{"compound": "K2CdGeO4 (100) surface", "space_group": "I-4", "system": "film thickness 14.7 Å", "method": "DFT-PBEsol", "surface formation energy [J m-2]": 0.5}
{"compound": "SrPtH4 (001) surface", "space_group": "Immm", "system": "film thickness 14.0 Å", "method": "DFT-PBEsol", "surface formation energy [J m-2]": 0.3}
{"compound": "BaGaSbF (100) surface", "space_group": "P4/nmm", "system": "film thickness 9.6 Å", "method": "DFT-HSE06", "remark": "doubtful: it includes the strain energy of another functional's geometry", "surface formation energy [J m-2]": 0.3}
{"compound": "MgRh4Zn3", "space_group": "R-3m", "system": "(11-20) surface, 4.2 Å film", "method": "DFT-PBEsol", "surface formation energy [J m-2]": 1.9}
{"compound": "ScRh6Ga5 (010) surface", "space_group": "Cmmm", "system": "film thickness 12.8 Å", "method": "MS0", "remark": "doubtful: it includes the strain energy of another functional's geometry", "surface formation energy [J m-2]": 1.6}
{"compound": "Au2Cu2SnBi (100) surface", "space_group": "I4mm", "system": "film thickness 6.3 Å", "method": "DFT-HSE06", "remark": "doubtful: it includes the strain energy of another functional's geometry", "surface formation energy [J m-2]": 0.7}
{"compound": "YNiP2 (100) surface", "space_group": "I-4m2", "system": "film thickness 5.7 Å", "method": "DFT-HSE06", "remark": "doubtful: it includes the strain energy of another functional's geometry", "surface formation energy [J m-2]": 1.7}
{"compound": "TaPd5Zn4", "space_group": "P4/mmm", "system": "(110) surface, 4.0 Å film", "method": "PET-MAD-S 1.6 (machine-learned potential)", "surface formation energy [J m-2]": 1.6}
{"compound": "InCuGa2O4 (11-20) surface", "space_group": "P-6m2", "system": "film thickness 7.5 Å", "method": "DFT-PBEsol", "surface formation energy [J m-2]": 1.2}
{"compound": "LaBi2Sb2 (110) surface", "space_group": "Cmcm", "system": "film thickness 8.8 Å", "method": "DFT-r2SCAN", "remark": "doubtful: it includes the strain energy of another functional's geometry", "surface formation energy [J m-2]": 0.5}
{"compound": "Cd2ZnSeTe2", "space_group": "Cmc21", "system": "(100) surface, 19.8 Å film", "method": "DFT-PBEsol", "surface formation energy [J m-2]": 0.3}
{"compound": "Hg3ZnTe4", "space_group": "R3m", "system": "(11-20) surface, 9.1 Å film", "method": "DFT-PBEsol", "surface formation energy [J m-2]": 0.2}
{"compound": "GaAl2B2As5 (11-20) surface", "space_group": "R3m", "system": "film thickness 5.6 Å", "method": "rMS-RPBEl", "remark": "doubtful: it includes the strain energy of another functional's geometry", "surface formation energy [J m-2]": 0.5}
{"compound": "La6Al7", "space_group": "R-3m", "system": "(10-11) surface, 14.9 Å film", "method": "r²SCAN+rVV10", "surface formation energy [J m-2]": 1.2}
{"compound": "InSnBi (100) surface", "space_group": "I4mm", "system": "film thickness 5.4 Å", "method": "r²SCAN+SOC", "remark": "doubtful: it includes the strain energy of another functional's geometry", "surface formation energy [J m-2]": 0.3}
{"compound": "CrMoCN", "space_group": "P3m1", "system": "(11-20) surface, 7.0 Å film", "method": "DFT-PBEsol", "surface formation energy [J m-2]": 3.2}
{"compound": "RbPbTlBr6", "space_group": "P312", "system": "(11-20) surface, 7.5 Å film", "method": "DFT-r2SCAN", "surface formation energy [J m-2]": 0.1}
{"compound": "SrCu2SiS4 (100) surface", "space_group": "I-42m", "system": "film thickness 12.3 Å", "method": "PET-OMat-S (machine-learned potential)", "surface formation energy [J m-2]": 0.3}
{"compound": "TaVMo (100) surface", "space_group": "P4/nmm", "system": "film thickness 7.8 Å", "method": "DFT-PBEsol", "surface formation energy [J m-2]": 3.1}
{"compound": "fluorite-type PtSn2 (110) surface", "space_group": "Fm-3m", "system": "film thickness 6.8 Å", "method": "MACE-MPA-0 (machine-learned potential)", "surface formation energy [J m-2]": 0.6}
{"compound": "NbW2 (100) surface", "space_group": "Cmmm", "system": "film thickness 9.5 Å", "method": "DFT-PBEsol", "surface formation energy [J m-2]": 3.9}
{"compound": "SrCa2Ga2", "space_group": "I4/mmm", "system": "(100) surface, 9.7 Å film", "method": "DFT-HSE06", "remark": "doubtful: it includes the strain energy of another functional's geometry", "surface formation energy [J m-2]": 0.5}
{"compound": "La2ZnPtO6 (11-20) surface", "space_group": "R-3", "system": "film thickness 11.4 Å", "method": "vdW-DF3-opt1", "remark": "doubtful: it includes the strain energy of another functional's geometry", "surface formation energy [J m-2]": 1.4}
{"compound": "Y2FeCo3 (10-10) surface", "space_group": "P63/mmc", "system": "film thickness 4.4 Å", "method": "DFT-HSE06", "remark": "doubtful: it includes the strain energy of another functional's geometry", "surface formation energy [J m-2]": 0.9}